Calculated properties

crystal	symmetry	theory	remark	highest optical phonon frequency at Γ [1/cm]
MgLiTeI	P3m1, trigonal	DFT (PBEsol)	without LO-TO splitting	293
VNbZrN₃	P6₃22, hexagonal	DFT (PBEsol)	without LO-TO splitting	585